exit-channel complex of the gas-phase MoF₆ + CH₃ → MoF₅ + CH₃F abstraction, calculated as a doublet by ωB97X-D3(BJ) -> Mo-F internuclear distance for the bond broken in going from reactants to products 2.29 Å, molybdenum-fluorine bond order from Mayer analysis for the bond that the reaction breaks 0.20, distance between the C and F atoms that become bonded in the reaction 1.43 Å, carbon-fluorine bond order from Mayer analysis for the bond that the reaction forms 0.74
gaseous MoF(OH), name: fluoro(hydroxo)molybdenum by ωB97X-D3(BJ) -> Mo–F interatomic distance 1.893 Å, Mo–O interatomic distance 1.896 Å, bond angle ∠(F–Mo–O) 136 deg
gas-phase reaction MoOF4 + cyclo[CH2SiH2CH2SiH2] → MoO(CH2SiH2CH2SiH2F)F3, second reactant: a molecular model of a carbosilane ring of two Si; surface modeled: a low-k organosilicate by ωB97X-D3(BJ) -> distance in the product between the formerly bonded Mo and F atoms 4.26 Å, MBO(Mo···F) for the cleaved bond in the product 0.00, r_Mo–C (new bond, product geometry) 2.09 Å, Mayer bond order of the new Mo-C bond in the product 1.06, r_Si–F (new bond, product geometry) 1.61 Å, Mayer bond order of the new Si-F bond in the product 1.03
reaction intermediate of MoF₅ + Al(CH₃)₂Cl → MoClF₄ + Al(CH₃)₂F (ligand exchange, gas phase), doublet, with both the old and the new bonds by ωB97X-V -> Mo-F internuclear distance for the bond broken in going from reactants to products 2.07 Å, molybdenum-fluorine bond order from Mayer analysis for the bond that the reaction breaks 0.39, Al-Cl internuclear distance for the bond broken in going from reactants to products 2.38 Å, aluminum-chlorine bond order from Mayer analysis for the bond that the reaction breaks 0.48, distance between the Mo and Cl atoms that become bonded in the reaction 2.47 Å, molybdenum-chlorine bond order from Mayer analysis for the bond that the reaction forms 0.73
gas-phase reaction MoOF4 + Si(NH2)4 → MoO(NH2)F3 + SiF(NH2)3, second reactant: a molecular model of an amino group; surface modeled: silicon nitride by ωB97X-D3(BJ) -> Mo–F bond distance (reacting bond, first reactant) 1.84 Å, Mayer bond index for the Mo-F bond that reacts in the first reactant 0.90, Hirshfeld charge of Mo in the first reactant 1.13 e, reacting Si-N bond distance in reactant 2 1.72 Å, MBO(Si–N) for the reacting bond in the second reactant 1.18, Hirshfeld atomic charge q(Si) in the second reactant 0.46 e
the gas-phase ligand exchange MoOF4 + AlI3 → MoOF3I + AlFI2 by ωB97X-D3(BJ) -> Mo–F bond distance (reacting bond, first reactant) 1.84 Å, Mayer bond index for the Mo-F bond that reacts in the first reactant 0.90, Hirshfeld charge of Mo in the first reactant 1.13 e, reacting Al-I bond distance in reactant 2 2.43 Å, MBO(Al–I) for the reacting bond in the second reactant 1.29, Hirshfeld atomic charge q(Al) in the second reactant 0.35 e
the transition state of the gas-phase reaction MoOF4 + C6H5OH → MoO(OC6H5)F3 + HF, singlet path; second reactant: a molecular model of a phenolic hydroxyl; surface modeled: an oxidised carbon mask, or a resist by ωB97X-D3(BJ) -> Mo-F distance (breaking bond) 2.20 Å, MBO(Mo–F) for the breaking bond 0.42, H-O distance (breaking bond) 1.18 Å, MBO(H–O) for the breaking bond 0.49, bond-forming Mo···O distance 2.06 Å, Mayer bond order of the forming Mo-O bond 0.62
gas-phase formation of Mo(HCOO)F₅ and HF from MoF₆ and HCOOH by protonolysis by ωB97X-D3(BJ) -> Mo–F bond distance (reacting bond, first reactant) 1.82 Å, Mayer bond index for the Mo-F bond that reacts in the first reactant 0.97, Hirshfeld charge of Mo in the first reactant 1.15 e, reacting H-O bond distance in reactant 2 0.97 Å, MBO(H–O) for the reacting bond in the second reactant 0.95
the gas-phase ligand exchange MoF5 + Al(CH3)2Cl → MoClF4 + Al(CH3)2F by ωB97X-D3(BJ) -> Mo–F bond distance (reacting bond, first reactant) 1.81 Å, Mayer bond index for the Mo-F bond that reacts in the first reactant 0.96, Hirshfeld charge of Mo in the first reactant 1.08 e, reacting Al-Cl bond distance in reactant 2 2.11 Å, MBO(Al–Cl) for the reacting bond in the second reactant 1.14, Hirshfeld atomic charge q(Al) in the second reactant 0.58 e